When a surface O atom (bonded to 3 Ru, and to Mo of the adsorbate; 0.2 Å above the adsorbate-free surface's top heavy atom) beside intact adsorbed Mo(NtBu)2(NMe2)2 on Ru(0001), with a quarter layer of O in hcp hollows (2×2) (coverage 0.57 per nm²) is calculated with r2SCAN+rVV10, the shortest bond length O-Ru is 2.06 Å, the longest bond length O-Ru is 2.16 Å and the bond length O-Mo (to the adsorbate) is 2.04 Å.